{"formula": "TiBr2", "sg": "P-3m1", "xc": "DFT-LDA", "density of states within about 0.2 eV of the Fermi level [states/eV per atom]": 0.764, "mean Fermi velocity [10⁵ m/s]": 2.528, "largest spin moment on one atom [μB]": 0.000}
{"formula": "cubic P4 Tl1 Y3", "sg": "Pm-3m, No. 221", "xc": "WC", "density of states within about 0.2 eV of the Fermi level [states/eV per atom]": 0.258}
{"formula": "rhombohedral Cl8 Hf3 Na2", "sg": "R3m, No. 160", "xc": "GLLB-SC", "hole mass (harmonic mean over directions) [m_e]": 2.190}
{"formula": "cubic SrZrO3", "case": "pressure: 5 GPa", "xc": "DFT (PBE)", "calculated smallest direct gap [eV]": 3.671}